Simulation summary

crystal & case & functional & remark & conduction band minimum below the vacuum level [eV] \\
\hline
Sb2SeTe2 & sheet, +1.2% biaxial strain in its plane & hybrid DFT (HSE06) & - & 4.55 \\
MoS2 & sheet & PBE+D3(BJ) & - & 4.14 \\
cadmium bromide (CdBr$_2$) & atomically thin sheet & HSE06@PBE & - & 3.80 \\
MoSeTe & sheet, +0.75% biaxial strain in its plane & rSCAN & doubtful & 4.98 \\
tin disulfide (SnS$_2$) & atomically thin sheet & DFT (PBE) & - & 5.37 \\
GeAsSe & atomically thin sheet, biaxial strain ε$_∥$ = +1% & HSE06+D3(BJ) & - & 3.51 \\
platinum disulfide (PtS$_2$) & atomically thin sheet, biaxial strain ε$_∥$ = +2.4% & rSCAN & - & 4.84 \\
gallium selenide (GaSe) & atomically thin sheet & HSE06@PBE & - & 3.30 \\
HfSnSe$_4$ & atomically thin sheet & hybrid DFT (HSE06) & doubtful: the step to a band edge, which was taken from another method's bands, may not hold here & 6.10 \\
germanium selenide (GeSe) & atomically thin sheet, biaxial strain ε$_∥$ = +2% & DFT (LDA) & - & 3.75 \\
molybdenum diselenide (MoSe$_2$) & atomically thin sheet, at the lattice parameters of MoS$_2$ & hybrid DFT (HSE06) & - & 3.62 \\
GeBiSbS4 & sheet, +3.2% biaxial strain in its plane & LAK & doubtful & 6.26 \\
SnLaSbTe$_4$ & atomically thin sheet & DFT (PBE) & doubtful & 5.37 \\
molybdenum ditelluride (MoTe$_2$) & atomically thin sheet & HSE06@PBE & - & 3.27 \\
CdCl2 & sheet, +1% uniaxial strain in its plane, at right angles to a shortest lattice vector & DFT (PBEsol) & - & 3.92 \\
CdMnCl4 & sheet, +1% uniaxial strain in its plane, at right angles to a shortest lattice vector & PBE+U & - & 3.64 \\